Computed values

LDA run on (10-10)-oriented Y3AsS2 surface [P-3m1], slab thickness = 6.8 Å finished: electronic DOS in a window of about ±0.2 eV centered on the Fermi energy = 0.540 states/eV per atom
HSEsol run on Si6C5Ge [Pm] finished: electronic DOS in a window of about ±0.4 eV centered on the Fermi energy = 0.071 states/eV per atom